Computed values

We ran r2SCAN on tetragonal ZnRuTi2 (P4/mmm, #123) and found that its formation energy from the elements is -0.48 eV atom⁻¹.

We ran r2SCAN on hexagonal RuMg4Y9 (P63/mmc, #194) and found that its formation energy from the elements is -0.17 eV atom⁻¹.

We ran r2SCAN on orthorhombic Al3Cu2Zr2 (Cmcm, #63) and found that its formation energy from the elements is -0.41 eV atom⁻¹.

When triclinic Hf15SiO32 (P1, #1) is calculated with r2SCAN, the formation energy from the elements is -3.71 eV atom⁻¹.

When monoclinic U2CdK2Se6 (C2/m, #12) is calculated with r²SCAN+rVV10, the formation energy from the elements is -1.39 eV atom⁻¹.

When orthorhombic ZnNiV (Pmmn, #59) is calculated with r2SCAN, the formation energy from the elements is -0.15 eV atom⁻¹.

We ran r²SCAN+rVV10 on monoclinic C12H10Cl2N2S2 (Cc, #9) and found that its formation energy from the elements is -0.06 eV atom⁻¹.

When monoclinic ZrHfY2As4 (P2/m, #10) is calculated with r2SCAN, the formation energy from the elements is -1.51 eV atom⁻¹.

When monoclinic ScFr3S3 (C2/m, #12) is calculated with r²SCAN+rVV10, the formation energy from the elements is -1.67 eV atom⁻¹.

We ran r2SCAN on monoclinic FeSrOS (P21/m, #11) and found that its formation energy from the elements is -1.73 eV atom⁻¹.

When KHo(SO4)2·H2O (P21/c) is calculated with r2SCAN, the formation energy from the elements is -2.04 eV atom⁻¹.

When monoclinic Bi4Ga2Ba3 (C2/c, #15) is calculated with r²SCAN+rVV10, the formation energy from the elements is -0.73 eV atom⁻¹.

We ran r2SCAN on orthorhombic Y3La (Cmcm, #63) and found that its formation energy from the elements is 0.03 eV atom⁻¹.

When monoclinic Mn2Nd5O12 (C2/m, #12) is calculated with r²SCAN+U, the formation energy from the elements is -3.09 eV atom⁻¹.

When monoclinic AgLiSb2Se4 (P2/m, #10) is calculated with r2SCAN, the formation energy from the elements is -0.45 eV atom⁻¹.

We ran r2SCAN on orthorhombic Ag2PtCa3 (Cmmm, #65) and found that its formation energy from the elements is -0.52 eV atom⁻¹.